- AuIrY2C in P4/mmm, No. 123: MACE-MPA-0 (machine-learned potential) Hill shear modulus 47.50 GPa, polycrystalline Young's modulus (Hill) 124.9 GPa, elastic stiffness constant C11 168.9 GPa, elastic stiffness constant C12 42.58 GPa, elastic stiffness constant C13 75.47 GPa, elastic stiffness constant C33 375.3 GPa
- GaCuPdLa(11-20) surface in R3m, No. 160, 6.5 Å film: DFT (PBEsol) calculated electronic band gap 0.00 eV
- InLuTe2 in Cm, No. 8: hybrid DFT (HSE06) length of lattice vector a 7.498 Å, length of lattice vector b 4.330 Å, unit-cell parameter c 8.638 Å, theoretical density 6.742 g/cc, average nearest-neighbor distance 3.145 Å, average distance between Te and its 3 nearest neighbours 3.046 Å
- Rb5AuO2Te in P4/mmm: RS-DDH energy at which optical absorption first reaches 10 per micrometre 4.624 eV, reflectance at 589 nm 7.782 %, refractive index n (λ = 589 nm) 1.774, k (589 nm) 0.000, refractive index n (λ = 193 nm) 2.149, k (193 nm) 0.824
- Ga6InP2As5 in Cm, No. 8, neutral gallium monovacancy (site 6 of 6), 42-atom cell: DFT (r2SCAN) average outward displacement of the defect's nearest neighbors -0.229 Å, largest displacement of a host atom 0.249 Å
- Pt3HfY2Si4 in P-4m2, No. 115, nickel incorporated on the platinum sublattice (8-fold site), 1 in 9: hybrid DFT (HSE06) substitutional energy 1.63 eV
- Na3CoO2 in P42/mnm, (100) surface, 4.6 Å film: DFT (r2SCAN) largest single-site spin moment (m_max) 1.737 Bohr magnetons
- AlCu4Ca2Ge3 in C222, No. 21, iron incorporated on the copper sublattice (site 2 of 3), 1 in 12: DFT (PBEsol) DOS within ~0.4 eV of E_F 0.422 states/eV per atom, spin polarization around the Fermi energy -2.13 %, largest single-site spin moment (m_max) 1.709 Bohr magnetons
- NiRu2Mo3(11-20) surface in P-6m2, No. 187, 5.4 Å film: DFT (r2SCAN) electron work function 4.32 eV
- Au4ScMg2Sr in R-3m, No. 166, neutral antisite magnesium on the scandium sublattice, 32-atom cell: hybrid DFT (HSE06) DOS within ~0.4 eV of E_F 0.396 states/eV per atom
- CaRh2Al2 in P4/nmm, (100) surface, 6.4 Å film: DFT (PBEsol) DOS within ~0.2 eV of E_F 0.457 states/eV per atom
- Fe4NbHf5(110) surface in P4/mmm, No. 123, 8.8 Å film: TM DOS within ~0.2 eV of E_F 0.932 states/eV per atom
- CaCuAs in P31m, Co substituting for Cu, 1 in 9: DFT-LDA total spin moment per cell 0.000 Bohr magnetons, largest single-site spin moment (m_max) 0.000 Bohr magnetons
- Al4NiSc2Si2, thin (001)-oriented layer, about 9 Å thick (on the ordered crystal's own axes), with Hf for the outermost Sc: DFT (PBEsol) average nearest-neighbor distance 2.570 Å, z_max − z_min of the atomic positions 6.744 Å, distance from a substituent to the closest unsubstituted atom of the slab 2.786 Å
- NbTi2Si3C6 in P3m1, neutral Nb-on-Si antisite (site 1 of 3), 48-atom cell, from the pure elements: DFT (r2SCAN) E_form 0.60 eV
- L12 AuCu3 in Pm-3m: DFT-LDA DOS within ~0.4 eV of E_F 0.254 states/eV per atom
- Y6UO12 in R-3, neutral Y interstitial, 38-atom cell, from the pure elements: PET-OMat-S (machine-learned potential) E_form 0.56 eV
- Pd4Ti3 in I4/mmm, No. 139: rev-vdW-DF2 DOS within ~0.2 eV of E_F 0.958 states/eV per atom
- Ni3PtCo(110) surface in I4mm, No. 107, 3.6 Å film: HISS DOS within ~0.2 eV of E_F 0.147 states/eV per atom, spin polarization around the Fermi energy 31.78 %, largest single-site spin moment (m_max) 2.333 Bohr magnetons
- MgCu5 in C2/m, (100) surface, 11.6 Å film: MS0 electron work function 4.27 eV
- D019 Ir3W, nickel incorporated on the iridium sublattice, 1 in 18: SOGGA (remark: doubtful: it includes the strain energy of another functional's geometry) substitutional energy 0.52 eV
- PtRh4(101) surface in I4/m, No. 87, 9.7 Å film: DFT (PBEsol) surface energy per unit area 2.78 J m⁻²
- Pd4Ge(100) surface in Cmmm, No. 65, 8.0 Å film: DFT (PBEsol) DOS within ~0.2 eV of E_F 0.426 states/eV per atom
- WAs2 (tungsten diarsenide) in C2/m, No. 12, (010) face, 9.9 Å film: DFT-LDA DOS within ~0.2 eV of E_F 0.454 states/eV per atom